Simulation summary

We ran HSE06 hybrid DFT on Ge₂KN₃ (Cmc2₁, no. 36) and found that its calculated minimum direct band gap is 3.29 eV and its calculated band gap with SOC is 3.29 eV.
When colquiriite-type CaF₆FeLi is calculated with HSE06 hybrid DFT, the calculated minimum direct band gap is 5.42 eV, the D_calc is 3.19 g/cc and the ΔE vs. competing phases is -15 meV atom⁻¹.
When Cr₆O₁₁ (P1̄, no. 2) is calculated with HSE06 hybrid DFT, the calculated minimum direct band gap is 1.30 eV, the D_calc is 4.98 g/cc and the ΔE vs. competing phases is 75 meV atom⁻¹.
When CaLiSb (Pnma, no. 62) is calculated with HSE06 hybrid DFT, the calculated minimum direct band gap is 1.22 eV and the calculated band gap with SOC is 1.06 eV.